According to HSE06 hybrid DFT, interstitial Si in diamond cubic Si (space group Fd-3m) (charge -1, spin 1/2, about C2v symmetry, nucleus: Si with 4 Si at 2.34 to 2.35 Å, 3.98 Å from the atom with the most spin, mean of 4 alike) (remark: probably depends on the cell's size; sensitive to the k-mesh; the isotropic part lacks core polarization) has a principal ²⁹Si hyperfine value (smallest in size) of -37.8 MHz, a principal ²⁹Si hyperfine value (middle in size) of -38.0 MHz and a principal ²⁹Si hyperfine value (largest in size) of -39.3 MHz.